Mg4SiS6 [Cc, monoclinic] by HSE06 with spin-orbit coupling, on the junction's k-mesh -> calculated junction material's electronic gap including spin–orbit effects 3.81 eV
Rb3CuSe2 [R-3c, rhombohedral] by HSE06 with spin-orbit coupling, on the junction's k-mesh -> calculated junction material's electronic gap including spin–orbit effects 2.75 eV
SrSe3 [Pc, monoclinic], plane: (1 0 -1), donors: 10, acceptors: 10, bias: 0.3, permittivity: 13.6 by HSE06 with spin-orbit coupling, on the junction's k-mesh -> calculated junction material's electronic gap including spin–orbit effects 1.28 eV
Mg4P6N12S [I-43m] by HSE06 with spin-orbit coupling, on the junction's k-mesh -> calculated junction material's electronic gap including spin–orbit effects 6.35 eV